Zr₃CoAu in C2/m, #12 by r2SCAN meta-GGA → resistivity times mean free path along worst axis 26.2 ×10⁻¹⁶ Ω m²
Ti₂Rh₃Zn₂ in C2/m, #12 by r2SCAN meta-GGA → resistivity times mean free path along worst axis 22.9 ×10⁻¹⁶ Ω m²
Ni₂MnSi in P4/mmm, #123 by r2SCAN meta-GGA → resistivity times mean free path along worst axis 32.2 ×10⁻¹⁶ Ω m²
Ba₂Pt₄Zn₃In in P4̄m2, #115 by r2SCAN meta-GGA → resistivity times mean free path along worst axis 35.4 ×10⁻¹⁶ Ω m²
Sc5Cu3 in P4/mmm by r2SCAN meta-GGA → resistivity times mean free path along worst axis 23.0 ×10⁻¹⁶ Ω m²
Ba₂GaAl₃ in Pmm2, #25 by r2SCAN meta-GGA → resistivity times mean free path along worst axis 142 ×10⁻¹⁶ Ω m², spin polarisation of current 19 %
BaFe₂H₆ in P6/mmm, #191 by r2SCAN meta-GGA → resistivity times mean free path along worst axis 493 ×10⁻¹⁶ Ω m²
ZnGa₃Al₄ in Pmna, #53 by r2SCAN meta-GGA → resistivity times mean free path along worst axis 7.39 ×10⁻¹⁶ Ω m²
Cs₂Yb₂AsP in P4mm, #99 by r2SCAN+rVV10 → resistivity times mean free path along worst axis 626 ×10⁻¹⁶ Ω m²
Ca₂Y₃Te₆ in C2/m, #12 by r2SCAN+rVV10 → resistivity times mean free path along worst axis 48.5 ×10⁻¹⁶ Ω m²
AuBi₃ in P2₁/m, #11 by r2SCAN+rVV10 → resistivity times mean free path along worst axis 23.4 ×10⁻¹⁶ Ω m²
Hf₃Pd₄P₃ in Pnma, #62 by r2SCAN meta-GGA → resistivity times mean free path along worst axis 44.8 ×10⁻¹⁶ Ω m²